amorphous ternary oxide containing indium and gallium in a mole ratio of 1 to 1, H atom (of a hydroxyl; nearest O at 0.974 and 2.43 Å; its O has Ga at 1.92 Å (which has 4 O), In at 2.17 Å (5 O)) at interstitial H (charge -1; as a hydroxyl; nearest metals Ga at 2.4 Å, In at 2.7 Å, In at 2.8 Å, Ga at 3.0 Å and Ga at 3.1 Å); HSE06 on r2SCAN geometries (remark: such values missed their lab check, which had only other elements; a learned potential made the glass; it may ionize in a larger cell; metals trap two of the electrons, and in HSE06 such forms are almost never as stable as charge +1); ²H NMR quadrupolar coupling parameter C_Q 0.278 MHz; EFG asymmetry parameter η 0.07
amorphous Ga-Zn oxide (Ga:Zn = 1:5), H atom (neighbours Zn at 1.61 Å (which has 4 O), Zn at 1.62 Å (3 O); nearest O at 2.58 and 2.71 Å) at interstitial H (charge -1; as H on metal; nearest metals Zn at 1.6 Å, Zn at 1.6 Å, Zn at 2.8 Å, Zn at 2.9 Å and Zn at 3.2 Å); HSE06 on r2SCAN geometries (remark: such values missed their lab check, which had only other elements; a learned potential made the glass; usually not the lowest form at this charge; includes a lasting rearrangement of the glass); ²H NMR quadrupolar coupling parameter C_Q 0.097 MHz; EFG asymmetry parameter η 0.20
amorphous ternary oxide containing indium and zinc in a mole ratio of 2 to 1, H atom (neighbours Zn at 1.74 Å (which has 3 O), In at 2.04 Å (4 O); nearest O at 2.87 and 2.98 Å; H at 2.18 Å) at an O vacancy holding two H (charge +2; as one H on metal and a hydroxyl; the missing O was bonded to 1 In and 2 Zn; nearest metals Zn at 1.7 Å, In at 2.1 Å, Zn at 2.5 Å, In at 3.4 Å and In at 3.5 Å); HSE06 on r2SCAN geometries (remark: such values missed their lab check, which had only other elements; a learned potential made the glass); ²H NMR quadrupolar coupling parameter C_Q 0.059 MHz; EFG asymmetry parameter η 0.06
amorphous In-Ga-Zn oxide (In:Ga:Zn = 4:1:1), H atom (neighbours Zn at 1.62 Å (which has 3 O), In at 2.14 Å (6 O); nearest O at 2.55 and 2.73 Å) at an O vacancy holding one H (charge -1; as H on metal; the missing O was bonded to 3 In and 1 Zn; nearest metals In at 1.9 Å, Zn at 2.2 Å, In at 2.3 Å, In at 2.5 Å and Ga at 3.2 Å); HSE06 on r2SCAN geometries (remark: such values missed their lab check, which had only other elements; a learned potential made the glass; it may ionize in a larger cell; metals trap two of the electrons, and in HSE06 such forms are almost never as stable as charge +1); ²H NMR quadrupolar coupling parameter C_Q 0.051 MHz; EFG asymmetry parameter η 0.36
amorphous ternary oxide containing indium and zinc in a mole ratio of 1 to 3, H atom (neighbours Zn at 1.59 Å (which has 3 O), Zn at 1.68 Å (3 O), In at 2.40 Å (4 O); nearest O at 2.49 and 2.56 Å) at an O vacancy holding one H (charge -1; as H on metal; the missing O was bonded to 1 In and 3 Zn; nearest metals In at 1.7 Å, Zn at 1.9 Å, Zn at 2.0 Å, Zn at 2.2 Å and Zn at 3.1 Å); r2SCAN meta-GGA (remark: such values missed their lab check, which had only other elements; a learned potential made the glass; it may ionize in a larger cell; metals trap two of the electrons, and in HSE06 such forms are almost never as stable as charge +1); ²H NMR quadrupolar coupling parameter C_Q 0.092 MHz; EFG asymmetry parameter η 0.20